First-principles data

Y4RhPd15 (space group P4/mmm) by DFT (r2SCAN) → volume per atom 16.7 Å³/atom